DFT results

We ran G0W0 from r²SCAN on trigonal magnesium cadmium oxide Mg2CdO3 (P-3m1) and found that its computed direct–fundamental quasiparticle gap difference (G₀W₀, electron–hole interaction neglected) is 0.13 eV.